Calculated properties

The reaction GaCl3(g) + H* → GaCl2* + HCl(g) (exchange with a surface group; the two bonds swap partners) at a surface Si atom on H-covered Si(110) (1.25 nm² cell) was studied in HSE06-D3(BJ)//r²SCAN+rVV10 (remark: not checked against measurements; a higher saddle may lie on the way; other bonds change too), where its activation energy from the adsorbed state equals 1.49 eV, its ΔETS with reactants at infinite separation as reference equals 0.78 eV, its Eb,rev referenced to the adsorbed products equals 0.96 eV and its Ea,overall incl. desorption (largest energy increase from any state to a later one) equals 1.49 eV.